Calculated properties

1. gaseous GaH(OMe)2, name: hydridodimethoxogallium: binary-encounter-Bethe (BEB) theory on Hartree-Fock orbitals with an ωB97M-V threshold (remark: not checked against measurements) total electron-impact ionization cross section at 12 eV 0.192 Å², total electron-impact ionization cross section at 15 eV 1.09 Å², total electron-impact ionization cross section at 20 eV 3.30 Å², total electron-impact ionization cross section at 30 eV 6.96 Å², total electron-impact ionization cross section at 50 eV 10.4 Å², total electron-impact ionization cross section at 70 eV 11.5 Å²
2. gaseous SiF4(NMe3), name: tetrafluoro(trimethylamine)silicon: binary-encounter-Bethe (BEB) theory on Hartree-Fock orbitals with an ωB97M-V threshold (remark: not checked against measurements) total electron-impact ionization cross section at 12 eV 0.0650 Å², total electron-impact ionization cross section at 15 eV 0.336 Å², total electron-impact ionization cross section at 20 eV 2.31 Å², total electron-impact ionization cross section at 30 eV 7.25 Å², total electron-impact ionization cross section at 50 eV 12.5 Å², total electron-impact ionization cross section at 70 eV 14.4 Å²
3. gaseous SiH2Me2, name: dimethylsilane: binary-encounter-Bethe (BEB) theory on Hartree-Fock orbitals with an ωB97M-V threshold (remark: not checked against measurements) total electron-impact ionization cross section at 12 eV 0.0977 Å², total electron-impact ionization cross section at 15 eV 1.01 Å², total electron-impact ionization cross section at 20 eV 3.42 Å², total electron-impact ionization cross section at 30 eV 6.83 Å², total electron-impact ionization cross section at 50 eV 9.41 Å², total electron-impact ionization cross section at 70 eV 9.81 Å²
4. gaseous Si(vinyl)F3, name: trifluoro(vinyl)silane: binary-encounter-Bethe (BEB) theory on Hartree-Fock orbitals with an ωB97M-V threshold (remark: not checked against measurements) total electron-impact ionization cross section at 12 eV 0.0755 Å², total electron-impact ionization cross section at 15 eV 0.481 Å², total electron-impact ionization cross section at 20 eV 1.55 Å², total electron-impact ionization cross section at 30 eV 4.43 Å², total electron-impact ionization cross section at 50 eV 7.46 Å², total electron-impact ionization cross section at 70 eV 8.58 Å²
5. gaseous CHFCl2, name: dichlorofluoromethane: binary-encounter-Bethe (BEB) theory on Hartree-Fock orbitals with an ωB97M-V threshold (remark: not checked against measurements) total electron-impact ionization cross section at 12 eV 0.0197 Å², total electron-impact ionization cross section at 15 eV 0.708 Å², total electron-impact ionization cross section at 20 eV 2.43 Å², total electron-impact ionization cross section at 30 eV 5.22 Å², total electron-impact ionization cross section at 50 eV 7.83 Å², total electron-impact ionization cross section at 70 eV 8.56 Å²
6. gaseous BCl3(PH3), name: trichloro(phosphine)boron: binary-encounter-Bethe (BEB) theory on Hartree-Fock orbitals with an ωB97M-V threshold (remark: not checked against measurements) total electron-impact ionization cross section at 12 eV 0.300 Å², total electron-impact ionization cross section at 15 eV 2.07 Å², total electron-impact ionization cross section at 20 eV 5.76 Å², total electron-impact ionization cross section at 30 eV 10.9 Å², total electron-impact ionization cross section at 50 eV 14.9 Å², total electron-impact ionization cross section at 70 eV 15.5 Å²
7. gaseous SiCl3Br, name: bromotrichlorosilane: binary-encounter-Bethe (BEB) theory on Hartree-Fock orbitals with an ωB97M-V threshold (remark: not checked against measurements) total electron-impact ionization cross section at 12 eV 0.195 Å², total electron-impact ionization cross section at 15 eV 1.63 Å², total electron-impact ionization cross section at 20 eV 5.35 Å², total electron-impact ionization cross section at 30 eV 10.4 Å², total electron-impact ionization cross section at 50 eV 14.3 Å², total electron-impact ionization cross section at 70 eV 15.0 Å²
8. gaseous CHF=CH, name: 2-fluorovinyl radical: binary-encounter-Bethe (BEB) theory on Hartree-Fock orbitals with an ωB97M-V threshold (remark: not checked against measurements) total electron-impact ionization cross section at 12 eV 0.0959 Å², total electron-impact ionization cross section at 15 eV 0.489 Å², total electron-impact ionization cross section at 20 eV 1.22 Å², total electron-impact ionization cross section at 30 eV 2.76 Å², total electron-impact ionization cross section at 50 eV 4.32 Å², total electron-impact ionization cross section at 70 eV 4.84 Å²
9. gaseous C6F6, name: hexafluorobenzene: binary-encounter-Bethe (BEB) theory on Hartree-Fock orbitals with an ωB97M-V threshold (remark: not checked against measurements) total electron-impact ionization cross section at 12 eV 0.409 Å², total electron-impact ionization cross section at 15 eV 1.02 Å², total electron-impact ionization cross section at 20 eV 2.23 Å², total electron-impact ionization cross section at 30 eV 6.00 Å², total electron-impact ionization cross section at 50 eV 10.7 Å², total electron-impact ionization cross section at 70 eV 12.8 Å²
10. gaseous CuCl(OH), name: chloro(hydroxo)copper: binary-encounter-Bethe (BEB) theory on Hartree-Fock orbitals with an ωB97M-V threshold (remark: not checked against measurements; Hartree-Fock's electronic state may differ from DFT's) total electron-impact ionization cross section at 12 eV 0.261 Å², total electron-impact ionization cross section at 15 eV 1.14 Å², total electron-impact ionization cross section at 20 eV 2.79 Å², total electron-impact ionization cross section at 30 eV 5.11 Å², total electron-impact ionization cross section at 50 eV 7.22 Å², total electron-impact ionization cross section at 70 eV 7.82 Å²
11. gaseous TaF4(SMe), name: tetrafluoro(methanethiolato)tantalum: binary-encounter-Bethe (BEB) theory on Hartree-Fock orbitals with an ωB97M-V threshold (remark: not checked against measurements; Hartree-Fock's electronic state may differ from DFT's) total electron-impact ionization cross section at 12 eV 0.277 Å², total electron-impact ionization cross section at 15 eV 1.01 Å², total electron-impact ionization cross section at 20 eV 2.75 Å², total electron-impact ionization cross section at 30 eV 6.76 Å², total electron-impact ionization cross section at 50 eV 10.7 Å², total electron-impact ionization cross section at 70 eV 12.1 Å²
12. gaseous CoOCl, name: chlorooxocobalt: binary-encounter-Bethe (BEB) theory on Hartree-Fock orbitals with an ωB97M-V threshold (remark: not checked against measurements; its ionization threshold is unsure; Hartree-Fock's electronic state may differ from DFT's) total electron-impact ionization cross section at 12 eV 0.0719 Å², total electron-impact ionization cross section at 15 eV 0.804 Å², total electron-impact ionization cross section at 20 eV 2.33 Å², total electron-impact ionization cross section at 30 eV 4.49 Å², total electron-impact ionization cross section at 50 eV 6.45 Å², total electron-impact ionization cross section at 70 eV 7.02 Å²
13. gaseous CHF=CF, name: 1,2-difluorovinyl radical: binary-encounter-Bethe (BEB) theory on Hartree-Fock orbitals with an ωB97M-V threshold (remark: not checked against measurements) total electron-impact ionization cross section at 12 eV 0.0965 Å², total electron-impact ionization cross section at 15 eV 0.390 Å², total electron-impact ionization cross section at 20 eV 0.972 Å², total electron-impact ionization cross section at 30 eV 2.54 Å², total electron-impact ionization cross section at 50 eV 4.34 Å², total electron-impact ionization cross section at 70 eV 5.06 Å²
14. gaseous WH6, name: tungsten hexahydride: binary-encounter-Bethe (BEB) theory on Hartree-Fock orbitals with an ωB97M-V threshold (remark: not checked against measurements; Hartree-Fock's electronic state may differ from DFT's) total electron-impact ionization cross section at 12 eV 0.262 Å², total electron-impact ionization cross section at 15 eV 1.50 Å², total electron-impact ionization cross section at 20 eV 3.75 Å², total electron-impact ionization cross section at 30 eV 6.45 Å², total electron-impact ionization cross section at 50 eV 8.10 Å², total electron-impact ionization cross section at 70 eV 8.24 Å²
15. gaseous AlCl2(NH2), name: amidodichloroaluminium: binary-encounter-Bethe (BEB) theory on Hartree-Fock orbitals with an ωB97M-V threshold (remark: not checked against measurements) total electron-impact ionization cross section at 12 eV 0.160 Å², total electron-impact ionization cross section at 15 eV 1.27 Å², total electron-impact ionization cross section at 20 eV 3.98 Å², total electron-impact ionization cross section at 30 eV 7.61 Å², total electron-impact ionization cross section at 50 eV 10.5 Å², total electron-impact ionization cross section at 70 eV 11.1 Å²
16. gaseous InF3(PMe3), name: trifluoro(trimethylphosphine)indium: binary-encounter-Bethe (BEB) theory on Hartree-Fock orbitals with an ωB97M-V threshold (remark: not checked against measurements) total electron-impact ionization cross section at 12 eV 0.147 Å², total electron-impact ionization cross section at 15 eV 0.548 Å², total electron-impact ionization cross section at 20 eV 3.37 Å², total electron-impact ionization cross section at 30 eV 8.76 Å², total electron-impact ionization cross section at 50 eV 14.4 Å², total electron-impact ionization cross section at 70 eV 16.2 Å²
17. gaseous AlHMe2, name: hydridodimethylaluminium (DMAH): binary-encounter-Bethe (BEB) theory on Hartree-Fock orbitals with an ωB97M-V threshold (remark: not checked against measurements) total electron-impact ionization cross section at 12 eV 0.412 Å², total electron-impact ionization cross section at 15 eV 1.36 Å², total electron-impact ionization cross section at 20 eV 3.90 Å², total electron-impact ionization cross section at 30 eV 7.09 Å², total electron-impact ionization cross section at 50 eV 9.37 Å², total electron-impact ionization cross section at 70 eV 9.64 Å²
18. gaseous In(OH)3, name: trihydroxoindium: binary-encounter-Bethe (BEB) theory on Hartree-Fock orbitals with an ωB97M-V threshold (remark: not checked against measurements) total electron-impact ionization cross section at 12 eV 0.159 Å², total electron-impact ionization cross section at 15 eV 1.03 Å², total electron-impact ionization cross section at 20 eV 2.77 Å², total electron-impact ionization cross section at 30 eV 5.46 Å², total electron-impact ionization cross section at 50 eV 8.29 Å², total electron-impact ionization cross section at 70 eV 9.31 Å²
19. gaseous CH2=NH, name: methanimine: binary-encounter-Bethe (BEB) theory on Hartree-Fock orbitals with an ωB97M-V threshold (remark: not checked against measurements) total electron-impact ionization cross section at 12 eV 0.127 Å², total electron-impact ionization cross section at 15 eV 0.622 Å², total electron-impact ionization cross section at 20 eV 1.51 Å², total electron-impact ionization cross section at 30 eV 2.99 Å², total electron-impact ionization cross section at 50 eV 4.33 Å², total electron-impact ionization cross section at 70 eV 4.67 Å²
20. gaseous IrO2H, name: hydridodioxoiridium: binary-encounter-Bethe (BEB) theory on Hartree-Fock orbitals with an ωB97M-V threshold (remark: not checked against measurements; Hartree-Fock's electronic state may differ from DFT's) total electron-impact ionization cross section at 12 eV 0.0646 Å², total electron-impact ionization cross section at 15 eV 0.447 Å², total electron-impact ionization cross section at 20 eV 1.74 Å², total electron-impact ionization cross section at 30 eV 4.11 Å², total electron-impact ionization cross section at 50 eV 6.32 Å², total electron-impact ionization cross section at 70 eV 7.05 Å²
21. gaseous NiOBr, name: bromooxonickel: binary-encounter-Bethe (BEB) theory on Hartree-Fock orbitals with an ωB97M-V threshold (remark: not checked against measurements; its ionization threshold is unsure; Hartree-Fock's electronic state may differ from DFT's) total electron-impact ionization cross section at 12 eV 0.376 Å², total electron-impact ionization cross section at 15 eV 1.46 Å², total electron-impact ionization cross section at 20 eV 3.26 Å², total electron-impact ionization cross section at 30 eV 5.58 Å², total electron-impact ionization cross section at 50 eV 7.48 Å², total electron-impact ionization cross section at 70 eV 7.91 Å²
22. gaseous ScCl3(NH3), name: amminetrichloroscandium: binary-encounter-Bethe (BEB) theory on Hartree-Fock orbitals with an ωB97M-V threshold (remark: not checked against measurements; Hartree-Fock's electronic state may differ from DFT's) total electron-impact ionization cross section at 12 eV 0.123 Å², total electron-impact ionization cross section at 15 eV 2.11 Å², total electron-impact ionization cross section at 20 eV 5.82 Å², total electron-impact ionization cross section at 30 eV 10.7 Å², total electron-impact ionization cross section at 50 eV 14.5 Å², total electron-impact ionization cross section at 70 eV 15.2 Å²
23. gaseous Si(OH)3(OMe), name: trihydroxy(methoxy)silane: binary-encounter-Bethe (BEB) theory on Hartree-Fock orbitals with an ωB97M-V threshold (remark: not checked against measurements) total electron-impact ionization cross section at 12 eV 0.0840 Å², total electron-impact ionization cross section at 15 eV 0.523 Å², total electron-impact ionization cross section at 20 eV 2.44 Å², total electron-impact ionization cross section at 30 eV 6.17 Å², total electron-impact ionization cross section at 50 eV 9.87 Å², total electron-impact ionization cross section at 70 eV 11.2 Å²
24. gaseous HfCl4(NCMe), name: (acetonitrile)tetrachlorohafnium: binary-encounter-Bethe (BEB) theory on Hartree-Fock orbitals with an ωB97M-V threshold (remark: not checked against measurements; Hartree-Fock's electronic state may differ from DFT's) total electron-impact ionization cross section at 12 eV 0.319 Å², total electron-impact ionization cross section at 15 eV 2.64 Å², total electron-impact ionization cross section at 20 eV 7.84 Å², total electron-impact ionization cross section at 30 eV 14.9 Å², total electron-impact ionization cross section at 50 eV 20.6 Å², total electron-impact ionization cross section at 70 eV 21.8 Å²
25. gaseous SbOCl3, name: trichlorooxoantimony: binary-encounter-Bethe (BEB) theory on Hartree-Fock orbitals with an ωB97M-V threshold (remark: not checked against measurements) total electron-impact ionization cross section at 12 eV 0.189 Å², total electron-impact ionization cross section at 15 eV 1.10 Å², total electron-impact ionization cross section at 20 eV 4.22 Å², total electron-impact ionization cross section at 30 eV 8.72 Å², total electron-impact ionization cross section at 50 eV 12.5 Å², total electron-impact ionization cross section at 70 eV 13.4 Å²